DFT results

With DFT-r2SCAN, we obtain for Al substituting for Hf at the (011) twin boundary in monoclinic HfO2 (substituting for Hf 3.0 Å from the boundary plane, charge -1, one solute atom per 1.13 nm²) (remark: not checked against measurements; no finite-size charge correction; the two grains differ in potential) a segregation energy from a substitutional site in bulk HfO2 (negative if bound) of -0.83 eV.